DFT results

La3Ni8Sn4 (P63mc)
functional: DFT (PBE)
highest spin magnetic moment among all atomic sites: 0.000 μ_B

VS₂, ultrathin sheet, on the lattice of NbS2
functional: DFT (LDA)
highest spin magnetic moment among all atomic sites: 0.796 μ_B

NaLaTi₂O₆ (Fm3̄m), at 12 GPa
functional: DFT (PBE)
cell parameter a: 7.646 angstrom
density: 5.255 g/cm3
average nearest-neighbor distance ⟨d_NN⟩: 2.070 angstrom
mean distance between the titanium site and the 6 closest atoms: 1.911 angstrom

CaZnO₂ (P6̄m2)
functional: revPBE
average electron effective mass: 0.20 m_0

BeCd₂HgS₄ (Pm)
functional: DFT (PBE)
mean distance between the S site and its first-shell neighbors: 2.406 angstrom

InGa₅N₆ (Cm)
functional: DFT (r2SCAN)
atomic volume: 12.1 Å^3/atom

LiAu₆Cd (P4/mmm)
functional: DFT (PBEsol)
atomic volume: 16.7 Å^3/atom

SiGe (R3̄m)
functional: GW (G0W0 from PBE)
calculated smallest valence-to-conduction band gap at the same k-point: 1.100 eV

PbSi₅C₅Sn (P3m1), +0.8% biaxial strain in the (0001) plane
functional: rev-vdW-DF2
DOS near E_F (about ±0.4 eV): 0.135 states/eV per atom
ΔE vs. the undeformed cell: 2.310 meV atom⁻¹
mean in-plane stress σ_∥ (positive = tensile): 3.393 GPa

BaPI (Cc), +2.4% biaxial strain in the (010) plane, other dimensions held
functional: DFT (PBE)
remark: without LO-TO splitting
top zone-centre optical mode: 196 cm⁻¹

TiNbGe₂Si₂ (F222), +1% uniaxial strain along [010]
functional: revPBE
calculated band gap E_g: 0.00 eV

Ruddlesden-Popper Sr2ZrO4 (I4/mmm)
functional: DFT (PBEsol)
remark: doubtful
average electron effective mass: 0.52 m_0

Zn₄S₂SeTe (P3m1), +1.5% uniaxial strain along [0001]
functional: DFT (PBEsol)
cell parameter a: 3.941 angstrom
cell length c: 13.19 angstrom
density: 4.979 g/cm3
average nearest-neighbor distance ⟨d_NN⟩: 2.395 angstrom
shortest Zn nearest-neighbour distance: 2.338 angstrom
maximum first-shell bond length around zinc: 2.638 angstrom

Sr₃MgNb₂O₉ (P3̄m1)
functional: SevenNet-l3i5 (machine-learned potential)
atomic volume: 13.4 Å^3/atom

NbTiMoN₃ (Amm2), +1.6% biaxial strain in the (001) plane
functional: PET-OMat-S (machine-learned potential)
ΔE vs. the undeformed cell: 11.13 meV atom⁻¹
mean in-plane stress σ_∥ (positive = tensile): 10.54 GPa

cubic BaZrO3 (Pm-3m), +2% uniaxial strain along [111], other dimensions held
functional: DFT (PBEsol)
ΔE vs. the undeformed cell: 4.924 meV atom⁻¹
axial stress under uniaxial loading (tensile positive): 5.302 GPa